Simulation summary

1. bulk InSb (F-43m) in which 6.25% of the indium sites are occupied by zinc (impurity density 9.0×10²⁰ cm⁻³), periodic array of neutral dopants, at the undoped r2SCAN+rVV10 lattice, no spin-orbit coupling: r²SCAN (remark: the same calculation in HSE06 missed its lab check) absorption-edge blueshift 0.613 eV, free-hole optical mass m_opt 0.402 m_e, unscreened Drude plasma energy 1.76 eV
2. γ-InSe (R3m) with As on 6.25% of the Se sites (1.1×10²¹ cm⁻³), bulk layered crystal, periodic array of neutral dopants, site beside 3 In (in its layer's lower half, along z), at the undoped r2SCAN+rVV10 lattice, site symmetry 3m, no spin-orbit coupling: HSE06 on r2SCAN+rVV10 geometries (remark: this method missed its lab check; another form is close in energy, and other methods may prefer it) absorption-edge blueshift 0.554 eV
3. GaAlAs2 (P-4m2) with Zn on 6.25% of the Ga sites (6.8×10²⁰ cm⁻³), ordered alloy, periodic array of neutral dopants, at the undoped r2SCAN lattice, no spin-orbit coupling: LAK on r2SCAN geometries (remark: the same calculation in HSE06 missed its lab check) optical bandgap increase with E_F lowered rigidly in the undoped host bands to give the same hole count 0.220 eV, optical mass m_opt of the pristine host in the rigid-band approximation (RBA) at equivalent hole doping 0.498 m_e, rigid-band unscreened plasma energy of the pristine host at equal hole density 1.38 eV
4. Zn2SnO4 (P4122) with 12.5% of the Zn sites occupied by Ti (3.1×10²¹ cm⁻³), periodic array of neutral dopants, site beside 6 O, at the undoped r2SCAN lattice, no spin-orbit coupling: LAK on r2SCAN geometries (remark: the same calculation in HSE06 missed its lab check; dopant states pin the Fermi level, so the carrier count is an estimate) Burstein–Moss shift ΔE_BM (undoped host, rigid bands, same electron concentration) 1.763 eV, optical mass m_opt of the unperturbed host bands filled to the same electron concentration 0.549 m_e, unscreened ħω_p (undoped host, rigid bands, same electron concentration) 2.57 eV